Formula & Theory & Remark & Result \\
\hline
I-4 Ti3Ge(110) on Cmc21 Si2N2O(110) & r²SCAN+rVV10 with HSE06 band edges & this method failed a lab check: a barrier's change between two metals on one substrate & electron barrier 3.22 eV; hole barrier 3.43 eV \\
Li$_3$PO$_4$(010) (lithiophosphate structure) covered by Au(001) & r²SCAN+rVV10 with HSE06 band edges & - & electron barrier 4.80 eV \\
Pnma Pt3Ge2(001) on P-3m1 HfS2(0001) & r²SCAN+rVV10 with HSE06 band edges & this method failed a lab check: a barrier's change between two metals on one substrate & electron barrier 0.25 eV; hole barrier 1.59 eV \\
Cmcm CaAg(001) on P4/nmm PrOI(001) & r²SCAN+rVV10 with HSE06 band edges & this method failed a lab check: a barrier's change between two metals on one substrate; 4f levels left out & electron barrier 0.52 eV; hole barrier 3.80 eV \\
hexagonal C(0001)/tetragonal InGaSb$_2$(100) [zincblende (110)] & r²SCAN+rVV10 with HSE06 band edges & this method failed a lab check: a barrier's change between two metals on one substrate & electron barrier 0.10 eV; hole barrier 0.01 eV \\
PtTe contact to ML α-In$_2$Se$_3$ (octahedral In down) & r²SCAN+rVV10 with HSE06 band edges & this method failed a lab check: a barrier's change between two contacts, against spectra & electron barrier -0.196 eV; hole barrier 1.734 eV \\
fcc Al(110)/rhombohedral AlF$_3$(10-14) & r²SCAN+rVV10 with HSE06 band edges & this method failed a lab check: a barrier's change between two metals on one substrate & electron barrier 2.75 eV; hole barrier 8.00 eV \\
Fm-3m PtIn2(110) on F-43m BeSe(110) & r²SCAN+rVV10 with HSE06 band edges & this method failed a lab check: a barrier's change between two metals on one substrate & electron barrier 1.33 eV; hole barrier 2.01 eV \\